DFT results

Formula & Space group & Case & experiment & Method & Remark & Result \\
\hline
Li$_3$AuH$_4$O$_4$ & Cm, No. 8 & - & - & DFT-PBEsol & - & E$_f$ -1.30 eV atom⁻¹ \\
α-iron & - & - & ordered moment = 2.2 μB (for Fe, polarized neutron diffraction) & DFT-PBE & - & mean density of states in a window of roughly ±0.2 eV centred on E$_F$ 0.897 states/eV per atom; average Fermi velocity 4.185 10⁵ m/s; spin polarization around the Fermi energy 48.51 %; maximum atom-resolved spin moment 2.146 μ_B \\
Ag$_4$Br$_3$Cl & Pm$\bar{3}$m, No. 221 & - & - & DFT-PBE & - & ρ$_{calc}$ 6.048 g/cm3; ⟨d$_{NN}$⟩ 2.895 Å; cell length a 5.789 Å; mean bond length between the Ag site and its 6 nearest neighbours 2.895 Å \\
Sc$_3$Ta$_3$Bi$_2$ & Amm2, No. 38 & at 2 GPa & - & PET-OMAD-S (machine-learned potential) & - & volume 20.0 Å3/atom \\
BaSrV$_4$O$_8$ & P2$_1$, No. 4 & - & - & PBE+U & - & E$_f$ -2.62 eV atom⁻¹ \\
TiMoCoAl$_5$ & P4/mmm, No. 123 & [100] axis strained uniaxially by +1% & - & DFT-PBE & - & c-axis lattice parameter 8.378 Å; ρ$_{calc}$ 4.762 g/cm3; ⟨d$_{NN}$⟩ 2.651 Å; shortest center-to-vertex distance in the Mo coordination polyhedron 2.651 Å; largest Mo–ligand distance in the first coordination shell 2.872 Å; mean transverse strain ε$_{trans}$ -0.405 % \\
InAlZnO$_4$ & R3m, No. 160 & - & - & MACE-MPA-0+D3(BJ) (machine-learned potential) & - & E$_f$ -2.24 eV atom⁻¹ \\
RhAg$_2$Cu$_2$Al$_5$ & Cm, No. 8 & - & - & SevenNet-l3i5 (machine-learned potential) & - & volume 15.9 Å3/atom \\
rutile WO2 & P42/mnm & -1.5% biaxial strain in the (001) plane & unstrained WO2 (monoclinic, P21/c): density = 10.8 g/cm³ (298 K) & DFT (LDA) & - & cell length a 4.864 Å; c-axis lattice parameter 2.695 Å; ρ$_{calc}$ 11.24 g/cm3; ⟨d$_{NN}$⟩ 1.936 Å; shortest center-to-vertex distance in the W coordination polyhedron 1.936 Å; largest W–ligand distance in the first coordination shell 2.019 Å \\
alpha-germanium monosulfide & - & +3% (100) biaxial strain & - & rSCAN & - & electron effective mass 0.31 mₑ \\
RhCo & P-6m2 & - & - & SCAN & - & mean density of states in a window of roughly ±0.2 eV centred on E$_F$ 0.771 states/eV per atom; average Fermi velocity 4.607 10⁵ m/s; spin polarization around the Fermi energy -47.57 %; maximum atom-resolved spin moment 2.113 μ_B \\
BBiO$_4$ & I$\bar{4}$, No. 82 & - & - & PET-OMat-S (machine-learned potential) & - & elastic tensor component C$_{44}$ 21.29 GPa; Hill-averaged Poisson ratio 0.252; polycrystalline longitudinal sound velocity 2.968 km/s; isotropic aggregate V$_S$ 1.709 km/s; Debye characteristic temperature from elastic data 230.8 K \\
rhombohedral antimony & - & +2% (0001) biaxial strain & - & SevenNet-0 (machine-learned potential) & - & minimum optical phonon frequency ω$_{min}$ at the Γ point (imaginary modes negative) 88.10 cm^-1 \\
CuAu-ordered Ga2PAs & P-4m2 & - & GaP0.5As0.5 (alloy, F-43m): band gap = 2.05 eV & revPBE & - & theoretical bandgap energy 0.69 eV \\
Hf$_2$ZrTiN$_4$ & P2/m, No. 10 & +1% (001) biaxial strain & - & DFT-PBEsol & - & mean density of states in a window of roughly ±0.2 eV centred on E$_F$ 0.363 states/eV per atom; ΔE vs. the undeformed cell 2.889 meV/atom; mean biaxial stress (tension positive) 4.653 GPa \\
Fe$_3$Ir$_3$AsP$_2$ & Pm, No. 6 & - & - & MACE-MPA-0 (machine-learned potential) & - & minimum optical phonon frequency ω$_{min}$ at the Γ point (imaginary modes negative) 63.79 cm^-1 \\
Ru2CuNi & Pmmm & +1.5% biaxial strain in the (001) plane & - & DFT-PBE & - & mean density of states in a window of roughly ±0.2 eV centred on E$_F$ 1.224 states/eV per atom; average Fermi velocity 3.208 10⁵ m/s \\
Ga$_4$NP$_2$As & Amm2, No. 38 & at 8 GPa & - & DFT-PBE & - & mean density of states in a window of roughly ±0.2 eV centred on E$_F$ 0.079 states/eV per atom \\
InGa$_3$As$_4$ & R3m, No. 160 & - & In0.25Ga0.75As (alloy, F-43m): band gap = 1.18 eV (film, strained on GaAs, optical measurement) & PBE0+D3(BJ) & - & theoretical bandgap energy 1.05 eV \\
K$_3$GaSe$_3$ & P2$_1$/c, No. 14 & -3% (010) biaxial strain & - & HSE06@PBE & - & theoretical smallest direct gap 3.108 eV \\
RuWO$_5$ & Amm2, No. 38 & +2.25% [010]/[001] shear strain & - & MACE-MPA-0 (machine-learned potential) & - & ΔE vs. the undeformed cell 0.437 meV/atom; shear stress 0.439 GPa \\
Na2TaNbO6 & R3 & - & - & DFT-PBEsol & doubtful & largest Ta–ligand distance in the first coordination shell 2.049 Å \\
wurtzite AlSb & P63mc & +1% biaxial strain in the (11-20) plane, other dimensions held & - & DFT-PBEsol & - & ΔE vs. the undeformed cell 2.246 meV/atom; mean biaxial stress (tension positive) 1.246 GPa \\
TaNbC2 & P-6m2 & - & - & MACE-MPA-0 (machine-learned potential) & - & shear modulus (VRH average) 77.40 GPa; Hill-averaged Young's modulus 212.9 GPa \\
LaNi$_4$Cu & P$\bar{6}$m2, No. 187 & [0001] axis strained uniaxially by +0.5% & - & DFT (LDA) & - & mean density of states in a window of roughly ±0.2 eV centred on E$_F$ 1.013 states/eV per atom; maximum atom-resolved spin moment 0.000 μ_B \\
Ge$_2$SeS & Pmc2$_1$, No. 26 & - & - & PET-OMAD-S (machine-learned potential) & doubtful: it includes the strain energy of another functional's geometry & E$_f$ -0.26 eV atom⁻¹ \\
HfTaSSe$_3$ & - & 2D sheet, under an in-plane biaxial strain of -1.6% & - & DFT-PBEsol & - & ΔE vs. the undeformed cell 5.962 meV/atom; mean in-plane 2D stress (positive = tensile) -1.678 N/m \\
boron phosphide (BP) & P$\bar{6}$m2, No. 187 & - & BP (F-43m): shear modulus = 136 GPa, Young's modulus = 324 GPa & GFN1-xTB (tight binding) & - & shear modulus (VRH average) 37.37 GPa; Hill-averaged Young's modulus 96.25 GPa; elastic tensor component C$_{11}$ 411.7 GPa; elastic tensor component C$_{12}$ 155.7 GPa; elastic tensor component C$_{13}$ 2.36 GPa \\
Mn$_2$Fe$_3$Co$_7$ & Fmmm, No. 69 & - & - & PET-OMat-S (machine-learned potential) & - & volume 10.5 Å3/atom \\
Ru$_3$Co$_2$Ni & P$\bar{3}$m1, No. 164 & - & - & DFT-PBE & - & mean density of states in a window of roughly ±0.2 eV centred on E$_F$ 1.302 states/eV per atom; spin polarization around the Fermi energy -4.85 %; maximum atom-resolved spin moment 1.034 μ_B \\
Ga$_5$AlN$_6$ & Cm, No. 8 & -3.6% (001) biaxial strain, out-of-plane dimension fixed & - & HSE06@PBE & - & theoretical bandgap energy 4.10 eV \\
tetragonal strontium stannate & I4/mcm, No. 140 & - & - & DFT (LDA) & - & E$_f$ -2.62 eV atom⁻¹ \\